compound	case	method	remark	result
amorphous indium-gallium oxide (1:5 In:Ga)	Ga atom (neighbours O at 1.84, 1.88, 1.99, 1.99 and 2.05 Å; nearest metal Ga at 2.78 Å; 4.8 Å from the defect) at an O vacancy (charge +1; the missing O was bonded to 3 Ga; nearest metals Ga at 1.8 Å, Ga at 1.8 Å, Ga at 2.0 Å, Ga at 3.3 Å and Ga at 3.5 Å)	LAK on r²SCAN geometries	not checked against measurements; a learned potential made the glass; the isotropic part lacks core polarization; this form is never the stable one in HSE06	⁶⁹Ga Fermi-contact hyperfine constant 37.9 MHz; ⁶⁹Ga hyperfine tensor principal component with the smallest absolute value 34.6 MHz; ⁶⁹Ga hyperfine principal value (intermediate in magnitude) 34.8 MHz; ⁶⁹Ga hyperfine principal value (largest in magnitude) 44.3 MHz
adsorbed CH₂ on the Si₀.₅Ge₀.₅(100)-2×1 surface with singly H-terminated dimers (one H per dimer atom)	coverage 0.82 per nm², intact	HSE06-D3//r²SCAN+rVV10	not checked against measurements; one random arrangement of the alloy; at best metastable, as a reacted form is lower in r2SCAN+rVV10; a bond of the surface opens	adsorption energy E_ads (negative = exothermic) -3.68 eV
gas-phase protolysis Rh(CH2CHCHCH2)Cp + HCOOH → Rh(CH2CHCHCH2)(HCOO) + CpH	-	PBE0-D3(BJ)//ωB97X-D3(BJ)	the same calculation in ωB97M-V missed its lab check on transition metals' reaction enthalpies	molar reaction enthalpy Δ_rH at T = 298 K 105.0 kJ mol⁻¹
gas-phase reaction Al(N(CH3)2)F2 → Al(CH3NCH2)F + HF	-	r²SCAN+rVV10//PBE0-D3(BJ)	not checked against measurements	enthalpy change for the reaction at 298 K 388.6 kJ mol⁻¹